Within r2SCAN meta-GGA, the (001) surface of TaNb2C3 (space group I4/mmm) (6.7 Å film) is found to have a D(E) averaged from about 0.2 eV below to about 0.2 eV above E_F of 0.338 states/eV per atom. aluminum nitride(10-10) (8.1 Å thick film) was studied in HSE06@PBE, where its ionisation energy equals 6.52 eV. Experimentally, AlN (P63mc) has an ionisation energy of 9.5 eV (air-exposed epitaxial film, unchanged after sputter and anneal, synchrotron ARUPS). Al2PAs (space group R3m) was studied in MACE-MPA-0 (machine-learned potential), where its softest optical mode frequency at q = 0 (negative if unstable) equals 95.79 cm⁻¹. Within DFT-LDA, trigonal AsGa2N (space group P3m1) (remark: doubtful: it includes the strain energy of another functional's geometry) is found to have a heat of formation of -0.22 eV per atom. Within DFT (PBEsol), tetragonal GeSbTi(100) (space group P4/nmm) (3.7 Å thick film) is found to have a D(E) averaged from about 0.2 eV below to about 0.2 eV above E_F of 0.866 states/eV per atom. C1b MnNiSb(110) (8.3 Å thick film) was studied in DFT (PBEsol) (remark: doubtful: it includes the strain energy of another functional's geometry), where its specific surface energy equals 1.59 J/m^2. A neutral lanthanum vacancy (VLa) in tetragonal LaSbTe (space group P4/nmm) (24-atom host supercell) was studied in r2SCAN meta-GGA, where its mean outward displacement of first-shell atoms from the defect site equals 0.006 angstrom and its largest displacement magnitude among host-lattice atoms equals 0.097 angstrom. tetragonal ordered Hf0.5Zr0.5O2 (space group I41/a) was studied in DFT (PBEsol), where its unit cell dimension a equals 5.048 angstrom and its c-axis lattice parameter equals 10.31 angstrom. A gallium atom occupying a silicon lattice site (GaSi) in tetragonal tungsten disilicide (space group I4/mmm) (site fraction 1/18) was studied in DFT (PBEsol), where its energy of substitution equals 0.64 eV. Within SevenNet-0 (machine-learned potential), InGa3P2Sb2 (space group Cm) is found to have a polycrystalline shear wave velocity of 1.928 km/s and a Θ_D (elastic) of 216.2 K. Within r2SCAN meta-GGA, tetragonal samarium oxychloride (space group P4/nmm) is found to have a net magnetic moment μ of 1.67 Bohr magnetons per atom. Within DFT-LDA, a tantalum atom occupying a tungsten lattice site (TaW) in hexagonal NbSe2Te2W (space group P-6m2) (site fraction 1/4) (remark: doubtful) is found to have a D(E) averaged from about 0.4 eV below to about 0.4 eV above E_F of 0.533 states/eV per atom.